First-principles data

At the DFT-LDA level, wurtzite AlN co-doped with Ca (25% of cation sites) and Sn (25% of cation sites) (unstressed, disorder represented by a single Al24Ca12Sn12N48 quasirandom cell) (remark: the gap is narrow, which makes responses unsure) shows a static dielectric constant in the c-plane, strain-clamped of 10.81 and an ε_33^S (static) of 12.79.

According to r²SCAN molecular dynamics, one impact of a neutral 50 eV Ar atom on reconstructed bare β-Si3N4(0001) (impact at θ_i = 30°, aimed 0.99 Å off N lying 1.7 Å below the top and 1.98 Å off Si lying 1.9 Å below the top, slab held at 0 K, depths counted downward from the highest host atom, negative above it) (remark: one trajectory, not a mean) has a projectile depth d(t = 0.8 fs) of -2.12 Å, a projectile depth d(t = 5 fs) of -1.56 Å, a projectile depth d(t = 9.2 fs) of -1.00 Å, a projectile depth d(t = 13.4 fs) of -0.44 Å, a projectile depth d(t = 17.6 fs) of 0.10 Å and a projectile depth d(t = 23.1 fs) of 0.67 Å.

According to r²SCAN ΔSCF, Zr on La's site next to interstitial H in hexagonal La2O3 [P-3m1] (charge +2, on the O site with 4 La at 2.37 to 2.45 Å, atom: O with 1 H at 0.99 Å, 5 La at 2.54 to 2.96 Å and 2 O at 2.64 to 2.88 Å, 1.0 Å from the defect) (remark: such values missed their lab check) has an O 1s XPS chemical shift vs. the equivalent site in the defect-free crystal of 2.43 eV, an O 1s BE shift referenced to the mean over O sites in the pristine host of 2.16 eV, an initial-state contribution to the O 1s core-level shift relative to the same site in the perfect crystal of 1.49 eV and a final-state term of the O 1s CLS (referenced to the equivalent site in the defect-free bulk) of 0.94 eV.

At the rev-vdW-DF2 level, a layer of atomic F on the Si-terminated hexagonal MoSi2(10-11) surface (9.8 × 10¹⁴ F atoms/cm²) (remark: this method missed its lab check on pure metals; metastable, as a structure with a displaced host atom lies lower) shows an integral adsorption energy per F atom relative to gaseous HF − ½ H2, negative if exothermic of -1.21 eV.

At the r²SCAN on r²SCAN+rVV10 geometries level, the reaction Si-O + CH3OH → Si-OCH3 + H-O of one molecule with one Si-O bond in amorphous phase of Si2N2O (for one representative 1.64 Å Si–O bond, attacked Si coordinated by 1 O and 3 N, leaving O by 2 Si, Si–O–Si angle 114°) (remark: barely checked against measurements; a learned potential made the glass; other bonds change too; probably about 0.2 eV too low, to judge by coupled cluster on molecules; includes the molecule's move from another atom, where it may react more easily; the attacked bond doesn't fully break; a higher saddle may lie on the way) shows a barrier height from the molecule's lowest-energy configuration adjacent to the bond of 1.82 eV.

At the DD-r²SCAN level, Mo_Al in wurtzite AlN (total spin moment of 2 μB in the +1 charge state and 1 μB in the 0 charge state) (remark: the spin is unsure; a lower electronic state was found; such values missed their lab check) shows a ΔE_rel at q = +1, initial geometry q = 0 of 0.77 eV, a Huang–Rhys factor for lattice relaxation after the charge-state change 0 → +1, evaluated in charge state +1 of 16, an energy of the effective phonon mode at charge +1, 1D configuration coordinate for the +1/0 transition of 41 meV, a ΔE_rel at q = 0, initial geometry q = +1 of 0.76 eV, a Huang–Rhys factor for lattice relaxation after the charge-state change +1 → 0, evaluated in charge state 0 of 16 and an energy of the effective phonon mode at charge 0, 1D configuration coordinate for the +1/0 transition of 41 meV.

At the r2SCAN meta-GGA level, the (Sn_Ga–Zn_Ga) defect complex in InGaZnO4 (indium gallium zinc oxide) [P2/m, No. 10] (ordered cations, spin moment of 1 μB in the +1 charge state and 0 μB in the 0 charge state) (remark: one charge would lose its carrier to a band; depends on the cell's size; such energies were too low in their lab check) shows a vertical PL energy, conduction band electron captured by the defect at q = +1 of 1.56 eV and a vertical photoionization energy for hole emission from charge state +1 of 0.23 eV.

According to r²SCAN on HSE06 geometries, Mg on Hf's site next to Ta on Hf's site in HfZrO4 [Pc] (polar orthorhombic phase, Hf and Zr in alternate (001) planes, charge 0, spin 1/2, about C1 symmetry, nucleus: O with 2 Zr at 2.05 to 2.13 Å and 1 Hf at 2.15 Å, 2.8 Å from the atom with the most spin) has a ¹⁷O quadrupole coupling constant of 2.03 MHz and an atomic spin population (Voronoi partitioning) of 0.025 electrons.

At the r²SCAN ΔSCF level, an In atom (with a share of the trapped electrons; neighbours O at 2.05, 2.23, 2.31 and 2.41 Å; nearest metal In at 2.70 Å; 3.71 Å from the defect) at interstitial H (charge -1; as a hydroxyl; nearest metals Ga at 2.3 Å, Ga at 2.6 Å, In at 2.6 Å, In at 2.9 Å and Ga at 3.1 Å) in amorphous In-Ga-O with In:Ga = 1:1 (remark: not checked against measurements; a learned potential made the glass; metals trap two of the electrons, and in HSE06 such forms are almost never as stable as charge +1; includes a lasting rearrangement of the glass; without the cell's charged background, about 0.2 eV higher per unit of positive charge) shows an In 3d XPS binding energy shift vs. the mean over In atoms in the defect-free film of -0.28 eV.

According to RPBE//rev-vdW-DF2, H2O* + I* → HI* + OH* on NiSi(010) (axes b < a < c) with mixed Ni/Si termination (remark: not checked against measurements) has a ΔE_rxn (species adsorbed separately) of 0.47 eV.

At the r2SCAN meta-GGA level, the (C_i–O_i) defect complex in 4H-SiC [P6_3mc, No. 186] (total spin moment of 0 μB in the +2 charge state and 1 μB in the +1 charge state) (remark: this method missed its lab check) shows a (+2/+1) double donor level above the valence band of 0.78 eV and a (+2/+1) double donor level below the conduction band of 1.83 eV.

At the r²SCAN+rVV10 level, wurtzite-type Zn0.67Mg0.33O with beryllium substituted on 4.17% of the cation sites (unstressed, disorder represented by a single Zn30Mg16Be2O48 quasirandom cell) shows a (Z*_11 + Z*_22)/2 of O, mean, with axis 3 along c of -1.96 e and a Z*_33(O), mean, with axis 3 along c of -2.02 e.

According to PBEsol with a finer k-mesh on r²SCAN+rVV10 geometries, a shorted capacitor of wurtzite Zn0.67Mg0.33O (0001) between Al-ended RuAl(001) electrodes (8 cation planes thick, ordered alloy with zigzag chains of the rarer cation, CsCl-type RuAl strained to fit the film, abrupt single-domain model) (remark: the same calculation in r2SCAN+rVV10 missed its lab check; the electrode is strained by up to 5.9%; sensitive to the k-mesh; carriers spilled into the film in r2SCAN+rVV10, so barriers and fields reflect a pinned band edge, not the interface; includes any change in the interface's bonding) has a ferroelectric modulation of the electron barrier height (polarisation away from minus towards the electrode) of 0.34 eV.

According to DFT (PBEsol), Cl_i in cubic Y2O3 (in the lowest-energy configuration along its migration path) (remark: a rival form or path lies close; not checked against measurements) has a charge-state +1 relaxation volume, Fermi level pinned to the valence band edge of 18.7 Å³ and a charge-state +1 relaxation volume, Fermi level pinned to the conduction band edge of 22.8 Å³.

At the rev-vdW-DF2 level, an ordered monolayer of the thiol C12H26S (R-SH → RS* + ½ H2, R = dodecyl) on clean niobium (110) surface (4.34 × 10¹⁴ molecules/cm², 1 per cell) (remark: this kind of calculation missed its lab check; such tilts were far too large) shows a chain tilt angle from the surface normal of 38 deg.

According to DFT (PBEsol), intermetallic PtAl2 [Fm-3m, No. 225] (C1 (fluorite) structure, hydrostatic pressure held at 8 GPa, pulled along [100] with the remaining stresses relaxed to that hydrostatic state, stress and strain zeroed after pressurization) (remark: past the first instability in r2SCAN) has a true stress σ at a tensile strain of 10% of 7.94 GPa, a true stress σ at a tensile strain of 12.5% of 9.56 GPa, a true stress σ at a tensile strain of 15% of 11.6 GPa, a true stress σ at a tensile strain of 17.5% of 13.6 GPa, a true stress σ at a tensile strain of 20% of 16.2 GPa and a true stress σ at a tensile strain of 22.5% of 19.0 GPa.